Calculated properties

## V2Mo2Ge3Si5 (Amm2)
RPBE results
calculated band gap: 0.00 eV

## Cd₅Se₄Te (I4̄m2)
PBEsol results
energy of formation: -0.52 eV/atom